Calculated properties

Ga6Se5S in P3m1, neutral native Se interstitial, supercell size: 36 atoms by r2SCAN+D3(BJ) => largest host-atom relaxation distance 0.733 Å
MgSnO2 in Aem2, neutral Cu interstitial defect, supercell size: 32 atoms by r2SCAN+D3(BJ) => largest host-atom relaxation distance 0.459 Å
Zr2Co6B in Fm-3m, neutral Zr-on-Co antisite, 36-atom cell by DFT (r2SCAN) => largest host-atom relaxation distance 0.228 Å
SiC in Amm2, neutral Si-on-C antisite (next to 2 C), 48-atom cell by hybrid DFT (HSE06) => largest host-atom relaxation distance 0.305 Å